{"formula": "Pt3Cu2", "sg": "P4/m", "xc": "PBEsol", "average DOS within approximately ±0.4 eV of the Fermi level [states/eV per atom]": 0.939}
{"formula": "In₃Cu₂Co₂Sb₃", "sg": "P3m1", "case": "Ru atom occupying a Co lattice site (RuCo) (next to 1 Cu, 1 In and 6 Sb), 1-in-6 replacement", "xc": "HSE06", "average DOS within approximately ±0.4 eV of the Fermi level [states/eV per atom]": 0.325}
{"formula": "Ti₅Ru₄Pd (101)", "sg": "P4/mmm", "case": "thickness t = 9.0 Å", "xc": "PBEsol", "workfunction [eV]": 3.93}
{"formula": "scheelite SrWO4", "sg": "I41/a", "xc": "r²SCAN", "lattice parameter a [Å]": 5.445, "c-axis length [Å]": 11.94, "measured": "a = 5.41, c = 11.92 Å (H0_4 type)"}
{"formula": "Ca2HfPt7P3", "sg": "I-4m2", "case": "neutral Pt vacancy (site 4 of 4), 26-atom cell, from the pure elements", "xc": "PET-OMat-S (machine-learned potential)", "energy of formation [eV]": 1.65}
{"formula": "TaS₂H", "sg": "R3m", "xc": "mBEEF", "theoretical widest gap in the density of states around E_F [eV]": 2.183, "theoretical HOMO-LUMO gap [eV]": 2.183}
{"formula": "SrZn₂AlSi", "sg": "I4mm", "xc": "r2SCAN+SOC", "average DOS within approximately ±0.4 eV of the Fermi level [states/eV per atom]": 0.225}
{"formula": "CaPd₄Au₈", "sg": "C2/m", "xc": "r2SCAN+rVV10", "average DOS within approximately ±0.4 eV of the Fermi level [states/eV per atom]": 0.366}
{"formula": "Sn₈Ge₇Si", "sg": "P1", "case": "Al atom occupying a Sn lattice site (AlSn) (site 3 of 8), 1-in-16 replacement", "xc": "r²SCAN", "lattice parameter a [Å]": 4.272, "lattice parameter b [Å]": 7.460, "c-axis length [Å]": 14.82, "average distance from the dopant site to its 4 nearest neighbors [Å]": 2.536, "volume change per atom [%]": -1.481}
{"formula": "Zr₂Ti₂VN₅", "sg": "R3m", "xc": "r²SCAN", "average DOS within approximately ±0.4 eV of the Fermi level [states/eV per atom]": 0.466}
{"formula": "SiSSe", "sg": "P2₁/c", "case": "free-standing 2D crystal, 1L", "xc": "HSE06+D3", "mean nearest-neighbour distance [Å]": 2.176, "thickness t measured between outermost atomic centres [Å]": 3.479, "lattice parameter a [Å]": 6.222, "lattice parameter b [Å]": 7.750}
{"formula": "Hf₆ZrC₃N₄", "sg": "C2/m", "case": "neutral C vacancy (VC) (site 1 of 2), relative to the pure elements, supercell of 42 atoms", "xc": "HSE06", "remark": "doubtful: it includes the strain energy of another functional's geometry", "energy of formation [eV]": 1.91}
{"formula": "Nb₄InC₂Se (112̄0)", "sg": "P6̄m2", "case": "thickness t = 8.1 Å", "xc": "PBEsol", "surface energy γ [J m-2]": 2.28}
{"formula": "WAl", "case": "(001) film, about 11 Å thick, with Si for the outermost Al", "xc": "MS-B86bl", "remark": "doubtful", "average DOS within approximately ±0.2 eV of the Fermi level [states/eV per atom]": 0.533}
{"formula": "RuRh₂Co (112̄0)", "sg": "R3̄m", "case": "thickness t = 7.9 Å", "xc": "vdW-DF", "magnetic moment per atom [μB/atom]": 0.44}
{"formula": "antifluorite Li2S", "sg": "Fm-3m", "case": "(110) surface, 4.0 Å film", "xc": "HSE06@PBE", "VBM depth below vacuum [eV]": 5.95}